First-principles data

Q: What does r²SCAN+rVV10 give for the reaction MoF6 → MoF5* + F* on hydroxylated wurtzite ZnO(0001), with 5.6 bridging OH per nm² (1.08 nm² cell) (remark: other bonds change too; the polar slab has an unscreened field)?
A: The product-state length of the newly formed Mo–O bond is 1.73 Å and the product-state length of the newly formed F–Zn bond is 2.11 Å.

Task: estimate the transition-state theory on r²SCAN+rVV10 result for the reaction MoCl5 → MoCl4* + Cl* at a full inhibitor layer of acetic acid (bound by AcOH + OH* → C2H3O2* + H2O; 3.4 per nm²) on amorphous WO$_{3}$, OH coverage 4.1 nm⁻² (native WOx model) (cell footprint 1.46 nm², gas pressure set to 10 Pa) (remark: not checked against measurements; one patch of a glass that a learned potential made; with estimated vibrations).
Answer: Arrhenius E$_{a}$ of the reaction from the adsorbed state at 400 °C 0.50 eV, log10 A (s⁻¹), reaction from the adsorbed state, 400 °C 13.2, log k (base 10, k in s⁻¹) for the surface reaction from the adsorbed state at 400 °C 9.5, decadic logarithm of the reverse reaction rate constant, k in s⁻¹, at 400 °C 6.6 and log10 of the site-normalized forward reaction rate in s⁻¹ at 400 °C, treating the reaction as irreversible 2.9

Task: estimate the rev-vdW-DF2//r²SCAN+rVV10 result for the reaction Hf(OiPr)4 → Hf(OiPr)3* + OiPr* (Hf(OiPr)4 = tetraisopropoxohafnium) at a full inhibitor layer of aniline (bound by aniline → C6H6N* + ½ H2; 2.7 per nm²) on bare W(110) (1.48 nm² cell) (remark: not checked against measurements).
Answer: E$_{TS}$ − E(separated reactants) 0.46 eV, transition-state energy relative to the adsorbed state 1.64 eV, change in transition-state energy on inhibition, inhibited minus uninhibited, most favourable site on each surface 3.36 eV and ΔE$_{r}$ for forming the adsorbed products from the non-interacting reactants -0.34 eV

Q: What does r²SCAN+rVV10 give for bis(ethylbenzene)molybdenum adsorbed on (101) surface of α-cristobalite SiO$_{2}$ with 4.9 Si–H bonds per nm² (simulation cell cross-section 1.63 nm²)?
A: The change in the cell's dipole moment on adsorption (positive if its positive end points outward) is 0.08 e Å, the vibrational zero-point term in the adsorption energy is 0.02 eV and the entropy of adsorption in the harmonic approximation at 250 °C and 1 bar is -193 J/(mol K).